{"compound": "LaCoGe", "space_group": "P4/nmm", "system": "-1.5% biaxial strain in the (001) plane", "method": "mBEEF", "magnetic moment [μB per atom]": 0.11}